DFT results

Crystal & Case & Theory & Remark & Result \\
\hline
Pca2_1 Hf0.5Zr0.5O2 (110) slab in vacuum (8 cation layers) & polar axis [001], Hf planes alternating with Zr planes, O → 2 F substitution at a coverage of 1 per 37 Å² on each surface & r2SCAN+rVV10 & not checked against measurements & mean bond distance for surface fluorine with 1 nearest-neighbour cation 1.91 Å; average net Bader charge of F with 1 cation neighbor at the surface -0.70 e; ⟨dM–F⟩ for surface μ_2-F 2.19 Å; ⟨q_Bader⟩ of surface F_2c -0.78 e; ⟨dM–O⟩ for surface μ_3-O 2.10 Å; ⟨q_Bader⟩ of surface O_3c -1.30 e \\
free-standing HfO2 slab (parent phase: monoclinic P21/c, orientation: (111), cation layers: 5) & HF coverage of 1 per 49 Å² on each side & r2SCAN+rVV10 & not checked against measurements & mean bond distance for surface fluorine with 1 nearest-neighbour cation 1.97 Å; average net Bader charge of F with 1 cation neighbor at the surface -0.74 e; ⟨dM–O⟩ for surface μ_2-O 2.01 Å; ⟨q_Bader⟩ of surface O_2c -1.28 e; ⟨dM–O⟩ for surface μ_3-O 2.13 Å; ⟨q_Bader⟩ of surface O_3c -1.32 e \\
free-standing (100) slab of tetragonal (P42/nmc) ZrO2 with 8 cation layers & hkl in the 3.6 × 3.6 × 5.2 Å cell setting, O → 2 F substitution at a coverage of 2 per 37 Å² on each surface & r2SCAN+rVV10 & not checked against measurements & mean bond distance for surface fluorine with 1 nearest-neighbour cation 1.89 Å; average net Bader charge of F with 1 cation neighbor at the surface -0.66 e; ⟨dM–F⟩ for surface μ_3-F 2.31 Å; ⟨q_Bader⟩ of surface F_3c -0.79 e; ⟨dM–O⟩ for surface μ_3-O 2.10 Å; ⟨q_Bader⟩ of surface O_3c -1.29 e \\